First-principles data

formula, space group, case, method, remark, activation energy for diffusion with a frozen-in vacancy concentration [eV]
cubic AlOs, No. 221, "vacancy-mediated Ca diffusion, substituting for Os, as a complex with a vacant Os site", optB86b-vdW on r2SCAN geometries, the same calculation in r2SCAN missed its lab check; an upper bound, 2.41
cubic TiRu, No. 221, "vacancy-mediated Na diffusion, substituting for Ru, as a complex with a vacant Ru site", PBEsol on r2SCAN geometries, the same calculation in r2SCAN missed its lab check; an upper bound, 3.92